DFT results

1. tetragonal Be₂SnGeP₄ in I-4: r2SCAN isochoric specific heat at 298 K 0.480 J/(g K)
2. trigonal BaMnTeO₆ in P312: r2SCAN+U isochoric specific heat at 298 K 0.396 J/(g K)
3. monoclinic LaCrO₄F in C2/m: r2SCAN isochoric specific heat at 298 K 0.487 J/(g K)
4. M-type TbTaO₄: r2SCAN isochoric specific heat at 298 K 0.281 J/(g K)
5. CsGdS2 in R-3m: r2SCAN+rVV10 isochoric specific heat at 298 K 0.267 J/(g K)
6. orthorhombic BaThBr₆ in Pmma: r2SCAN+rVV10 isochoric specific heat at 298 K 0.230 J/(g K)
7. WOBr4 in I4: r2SCAN+rVV10 isochoric specific heat at 298 K 0.261 J/(g K)
8. trigonal Ba₃CoSn₂O₉ in P-3m1: r2SCAN+U isochoric specific heat at 298 K 0.368 J/(g K)
9. Ba3Al2N4 in Pnna: r2SCAN isochoric specific heat at 298 K 0.342 J/(g K)
10. triclinic Mg₂MnSbO₆ in P1: r2SCAN+U isochoric specific heat at 298 K 0.571 J/(g K)
11. orthorhombic AgCuVO₄ in Pnma: r2SCAN isochoric specific heat at 298 K 0.477 J/(g K)
12. α-GaF₃: r2SCAN isochoric specific heat at 298 K 0.637 J/(g K)
13. monoclinic Na₃Mg₂P₅O₁₆ in P2/c: r2SCAN isochoric specific heat at 298 K 0.806 J/(g K)
14. KNb3O8 in Cmcm: r2SCAN isochoric specific heat at 298 K 0.512 J/(g K)
15. Bi2MgPdO6 in P21/c: r2SCAN isochoric specific heat at 298 K 0.312 J/(g K)
16. tetragonal Na₅Y₄Si₄O₁₆F in I-4: r2SCAN isochoric specific heat at 298 K 0.643 J/(g K)